## diamond cubic Si [Fd-3m], S on Si's site next to interstitial Si
HSE06 results
remark: S_Si–Si_i(0) has rearranged away from the named sites; shallow levels aren't counted
energetically favoured charge state throughout the gap: 0 e